First-principles data

Task: estimate the PBEsol result for TaCo2Sn [Fm-3m].
Answer: formation energy per atom -0.18 eV per atom

Q: What does PET-OMat-S (machine-learned potential) give for trigonal Hf₄ZrTa₅Si₆ [P3]?
A: The formation energy per atom is -0.61 eV per atom.

Task: estimate the PBEsol result for trigonal Cd₃SeTe₂ [P3m1].
Answer: formation energy per atom -0.43 eV per atom

Q: What does rev-vdW-DF2 give for monoclinic WMo₃Se₈ [Pm]?
A: The formation energy per atom is -0.55 eV per atom.

Task: estimate the revTPSS result for cubic Lu₃ScAg₄ [Im3̄m] (remark: doubtful: it includes the strain energy of another functional's geometry).
Answer: formation energy per atom -0.29 eV per atom

Task: estimate the PBE result for tetragonal Pb₂SnTiO₆ [P4mm] (remark: doubtful: it includes the strain energy of another functional's geometry).
Answer: formation energy per atom -1.78 eV per atom

Q: What does LDA give for tetragonal In₂NAs [P4̄m2]?
A: The formation energy per atom is -0.07 eV per atom.

Q: What does PET-OMat-S (machine-learned potential) give for monoclinic Fe₂PtNi [P2/m]?
A: The formation energy per atom is -0.09 eV per atom.

Task: estimate the PBEsol result for pyrochlore Y₂Mn₂O₇.
Answer: formation energy per atom -2.73 eV per atom

Q: What does LDA give for cubic RbCr₂O₆ [Fd3̄m]?
A: The formation energy per atom is -1.97 eV per atom.

Task: estimate the LDA result for rhombohedral Li₂TaNbO₆ [R3̄].
Answer: formation energy per atom -2.96 eV per atom

Task: estimate the TPSS result for PdSi2 [P63/mmc] (remark: doubtful: it includes the strain energy of another functional's geometry).
Answer: formation energy per atom 0.12 eV per atom

Q: What does revTPSS give for Nb5CN4 [R-3m] (remark: doubtful: it includes the strain energy of another functional's geometry)?
A: The formation energy per atom is -1.01 eV per atom.

Task: estimate the PBE result for tetragonal In₂CuSn [P4/mmm].
Answer: formation energy per atom 0.09 eV per atom

Q: What does LDA give for tetragonal Cr₅B₂Si [I4/mcm] (remark: doubtful: it includes the strain energy of another functional's geometry)?
A: The formation energy per atom is -0.42 eV per atom.

Q: What does PBE give for orthorhombic Zn₄S₃Se [Cmmm]?
A: The formation energy per atom is -0.51 eV per atom.

Q: What does SevenNet-0 (machine-learned potential) give for orthorhombic KTiSSe [Pmm2]?
A: The formation energy per atom is -1.18 eV per atom.

Q: What does PBE give for TaSnS2 [P63/mmc]?
A: The formation energy per atom is -0.93 eV per atom.

Q: What does PBE+D3(BJ) give for hexagonal TaWS₄ [P6̄m2]?
A: The formation energy per atom is -1.04 eV per atom.

Q: What does PET-OMAD-S (machine-learned potential) give for orthorhombic HfNbSi₄ [F222]?
A: The formation energy per atom is -0.63 eV per atom.

Task: estimate the PET-OMat-S+D3(BJ) (machine-learned potential) result for monoclinic W₄SSe₆Te [Cm].
Answer: formation energy per atom -0.53 eV per atom

Task: estimate the PBE+U result for Li4TiVO6 [C2/c].
Answer: formation energy per atom -2.74 eV per atom

Q: What does SevenNet-l3i5 (machine-learned potential) give for rhombohedral CuNbO₃ [R3̄c]?
A: The formation energy per atom is -1.80 eV per atom.

Task: estimate the PBE result for orthorhombic Tb₁₁Cr₄In₉ [Cmmm].
Answer: formation energy per atom -0.22 eV per atom

Q: What does revPBE give for tetragonal PbCaTiSnO₆ [I4̄] (remark: doubtful: it includes the strain energy of another functional's geometry)?
A: The formation energy per atom is -2.09 eV per atom.

Q: What does r2SCAN give for Ti3Nb3C4 [P3m1]?
A: The formation energy per atom is -0.66 eV per atom.

Task: estimate the PBEsol result for trigonal Sc₃C₂I [P3̄m1].
Answer: formation energy per atom -0.79 eV per atom

Q: What does PBE give for TaW5N6 [P-6m2]?
A: The formation energy per atom is -0.25 eV per atom.

Task: estimate the PBE result for Sr2TiRuO6 [P4/mmm].
Answer: formation energy per atom -2.49 eV per atom

Q: What does vdW-DF-C09 give for monoclinic SnPtS₂Se₂ [C2/m]?
A: The formation energy per atom is -0.51 eV per atom.

Q: What does MACE-MPA-0 (machine-learned potential) give for GeSnO4 [Pmn21]?
A: The formation energy per atom is -1.76 eV per atom.

Task: estimate the PET-MAD-S 1.6+D3(BJ) (machine-learned potential) result for NaLiSb2F12 [R-3m].
Answer: formation energy per atom -2.73 eV per atom